DFT results

At the r2SCAN level, an As dangling bond (backed by two Ga and one In) with added H near the interface of Al2O3 on In0.5Ga0.5As(110) (0.6 Å into the In0.5Ga0.5As from interface 1, the upper (110) face of In0.5Ga0.5As against Al2O3) (remark: one site in one model; one charge is only metastable; a lower structure may be missing; the carrier is trapped on other atoms nearby; the same calculation in HSE06 missed its lab check) shows an E_t − E_v (+1/0), In0.5Ga0.5As of -0.24 eV.